Fe4CoPd2Ni [P4/mmm] was studied in OFR2, where its net magnetic moment equals 1.73 μB/atom.
Within DFT-PBEsol, HfZrSi4C6 [Cm] is found to have a volume of 12.0 Å³/atom.
Al3Ag3Y3SrBa2 [Imm2] was studied in DFT (r2SCAN), where its density of states within about 0.4 eV of the Fermi level equals 0.664 states/eV per atom.
Within DFT-PBEsol, RbInI4O12 [C2] (-0.5% biaxial strain in the (001) plane) is found to have an energy relative to the unstrained cell of 0.287 meV/atom and a mean in-plane stress, positive in tension of -0.265 GPa.
Within rev-vdW-DF2, FeYI [P-3m1] is found to have a volume of 25.8 Å³/atom.
Mn3Na2Cl8 [R-3m] (magnetic moments in a 120° arrangement) was studied in hybrid DFT (HSE06), where its computed band gap equals 5.22 eV.
Within optPBE-vdW, Pd2GdSi2 [I4/mmm] is found to have a net magnetic moment of 1.40 μB/atom.
CaAsP [Pna21] was studied in DFT-PBEsol, where its volume equals 27.6 Å³/atom.